Calculated properties

We ran HSE on Sc on the Ge site (Sc_Ge) in rutile germanium dioxide (charge 0, spin 1/2, about Cs symmetry, nucleus: Ge with 6 O at 1.83 to 1.97 Å, 1.97 Å from the atom with the most spin) (remark: the isotropic part lacks core polarization) and found that its isotropic ⁷³Ge hyperfine constant is 6.44 MHz and its uniaxial part (A∥ − A_iso)/2 of the Ge-73 hyperfine tensor is 0.17 MHz. When a substitutional Co impurity (Co_Ge) in germanium (at the measured lattice, charge -2, spin 3/2, about Td symmetry, nucleus: Ge with 4 Ge at 2.44 to 2.45 Å, 6.18 Å from the atom with the most spin, mean of 12 alike) is calculated with HSE (remark: the isotropic part lacks core polarization), the isotropic ⁷³Ge hyperfine constant is -2.85 MHz and the uniaxial part (A∥ − A_iso)/2 of the Ge-73 hyperfine tensor is -0.17 MHz.